We ran GGA-PBEsol on off-center B_W in WSi2 (space group I4/mmm) (remark: not checked against measurements; only metastable, as the same atoms are lower as a pair) and found that its formation energy relative to the most stable B site in the extreme Si-rich limit, where a native defect has zero formation energy is 0.32 eV.
When interstitial B (B_i) in TaSi2 (space group P6_222) is calculated with r2SCAN meta-GGA (remark: not checked against measurements), the formation energy relative to the most stable B site in the extreme Si-rich limit, where a native defect has zero formation energy is 0.65 eV.